monoclinic NbBaSbO6 (space group Cm); HSE06; mixing enthalpy with respect to C2/m BaNb2O6 and C2/m BaSb2O6: 23.70 meV per atom